Task: estimate the r²SCAN molecular dynamics result for the recoil ejection of Cl from the surface of Si(111) with singly terminated top-layer atoms (7.8 per nm² carrying Cl instead of H, any others keeping H) (outward normal impulse on an outermost chlorine atom bound to 1 surface silicon atom, 1.15 nm² simulation cell at 0 K) (remark: this method missed its lab check on differences between elements' cohesive energies).
Answer: threshold recoil energy 4.85 eV and minimum recoil energy for ejection over the removal energy at frozen geometry 1.21